{"formula": "In₂Ga₂Te₃S", "sg": "Fmm2, orthorhombic", "xc": "MACE-MPA-0 (machine-learned potential)", "remark": "doubtful: the cell and its end members may not have kept one structure", "E_mix (ref. InGaTe₂ and InGaS₂, both I4/mcm) [meV atom⁻¹]": 10.50}